Simulation summary

1. bixbyite In2O3 [Ia-3, no. 206], Mg substitutional on In (Mg_{In}), charge +1, spin 1, on the In site with 6 O at a mean 2.19 Å, about C1 symmetry, nucleus: O with 1 Mg at 2.08 Å and 3 In at 2.19 to 2.32 Å, 3.39 Å from the atom with the most spin: r2SCAN on HSE06 geometries (remark: a lower, rearranged state exists) quadrupole coupling eQVzz/h of ¹⁷O -3.78 MHz, net spin on the atom (in its Voronoi cell) 0.262 electrons
2. baddeleyite (ZrO2), Fe substitutional on Zr (Fe_{Zr}), charge +2, spin 3, about C1 symmetry, nucleus: O with 1 Fe at 1.85 Å and 2 Zr at 2.11 Å, 1.85 Å from the atom with the most spin: r2SCAN on HSE06 geometries quadrupole coupling eQVzz/h of ¹⁷O -4.33 MHz, net spin on the atom (in its Voronoi cell) 0.054 electrons
3. quartz (SiO2) [P3221, no. 154], F–As complex (F_{O}–As_{Si}), charge +1, spin 1/2, about C1 symmetry, nucleus: O with 1 Si at 1.67 Å and 1 As at 1.71 Å, 1.71 Å from the atom with the most spin: r2SCAN on HSE06 geometries (remark: this charge is never the stable one) quadrupole coupling eQVzz/h of ¹⁷O -7.64 MHz, net spin on the atom (in its Voronoi cell) 0.156 electrons
4. hafnon (HfSiO4), Si vacancy (V_{Si}), charge -1, spin 1/2, about C1 symmetry, nucleus: O with 1 Si at 1.63 Å and 2 Hf at 2.14 to 2.22 Å, 2.65 Å from the atom with the most spin: DD-PBE0 on HSE06 geometries (remark: the sign means little, as η is near 1) quadrupole coupling eQVzz/h of ¹⁷O -2.59 MHz
5. monoclinic HfO2 [P21/c, no. 14], In substitutional on Hf (In_{Hf}), charge 0, spin 1/2, about C1 symmetry, nucleus: O with 2 Hf at 2.03 to 2.08 Å and 1 In at 2.09 Å, 2.72 Å from the atom with the most spin: r2SCAN on HSE06 geometries (remark: a lower, rearranged state exists) quadrupole coupling eQVzz/h of ¹⁷O -2.36 MHz, net spin on the atom (in its Voronoi cell) 0.032 electrons
6. Mg1 O1 [Fm-3m, no. 225], N substitutional on O (N_{O}), charge 0, spin 1/2, about D3d symmetry, nucleus: O with 6 Mg at 2.08 to 2.11 Å, 3.01 Å from the atom with the most spin, mean of 6 alike: r2SCAN on HSE06 geometries quadrupole coupling eQVzz/h of ¹⁷O 0.39 MHz, net spin on the atom (in its Voronoi cell) -0.002 electrons
7. alpha-Al2O3, vacancy–C complex (V_{Al}–C_{Al}), charge 0, spin 1, about C1 symmetry, nucleus: O with 4 Al at 1.86 to 2.04 Å, 6.26 Å from the atom with the most spin: r2SCAN on HSE06 geometries (remark: the ground state is unsure) quadrupole coupling eQVzz/h of ¹⁷O 3.02 MHz, net spin on the atom (in its Voronoi cell) 0.129 electrons
8. hexagonal La2O3 [P-3m1], vacancy of La, charge 0, spin 1/2, about C1 symmetry, nucleus: O with 1 O at 1.33 Å and 2 La at 2.63 to 2.84 Å, part of the defect and with the most spin: r2SCAN on HSE06 geometries (remark: a lower, rearranged state exists; the state is in doubt) quadrupole coupling eQVzz/h of ¹⁷O 16.4 MHz, net spin on the atom (in its Voronoi cell) 0.533 electrons
9. zincite (ZnO), N substitutional on O (N_{O}), charge +1, spin 1, about C1 symmetry, nucleus: O with 4 Zn at 1.96 to 1.99 Å, 3.15 Å from the atom with the most spin: r2SCAN on HSE06 geometries (remark: this charge is never the stable one) quadrupole coupling eQVzz/h of ¹⁷O -0.84 MHz, net spin on the atom (in its Voronoi cell) 0.046 electrons
10. HfZrO4 [Pc], Fe on Hf's site, polar orthorhombic phase, Hf and Zr in alternate (001) planes, charge +2, spin 2, about C1 symmetry, nucleus: O with 1 Fe at 1.88 Å, 1 Hf at 2.16 Å and 1 Zr at 2.33 Å, 1.88 Å from the atom with the most spin: r2SCAN on HSE06 geometries (remark: a lower, rearranged state exists; the ground state is unsure; the sign means little, as η is near 1) quadrupole coupling eQVzz/h of ¹⁷O 5.54 MHz
11. InGaZnO4 [P2/m], interstitial O, Ga and Zn ordered in rows, charge -1, spin 1/2, about Cs symmetry, nucleus: O with 1 Ga at 1.96 Å and 3 In at 2.12 to 2.34 Å, 4.45 Å from the atom with the most spin: r2SCAN on HSE06 geometries (remark: this charge is never the stable one; the state is in doubt) quadrupole coupling eQVzz/h of ¹⁷O 1.34 MHz, net spin on the atom (in its Voronoi cell) 0.072 electrons
12. β-Ga2O3 [C2/m], Cr on Ga's site, charge +2, spin 1/2, on the Ga site with 4 O at a mean 1.84 Å, about Cs symmetry, nucleus: O with 1 Cr at 1.69 Å and 1 Ga at 2.14 Å, 1.69 Å from the atom with the most spin: DD-PBE0 on HSE06 geometries (remark: the sign means little, as η is near 1) quadrupole coupling eQVzz/h of ¹⁷O 2.68 MHz